First-principles data

InGaZnO₄ (amorphous), O atom (bonded to 2 In and 1 Ga; 2.89 Å from the defect) at interstitial H (charge -1; as a hydroxyl; nearest metals Ga at 2.3 Å, Ga at 2.5 Å, Zn at 2.8 Å, In at 2.9 Å and In at 3.0 Å) | r²SCAN (remark: not checked against measurements; a learned potential made the glass; it may ionize in a larger cell; metals trap two of the electrons, and in HSE06 such forms are almost never as stable as charge +1; includes a lasting rearrangement of the glass; without the cell's charged background, about 0.2 eV higher per unit of positive charge; with the core hole its sign may differ) | initial-state chemical shift of the O 1s binding energy from its mean in the defect-free film: -0.57 eV | O 1s binding energy shift without final-state effects, relative to the same atom in the absence of the defect: -0.04 eV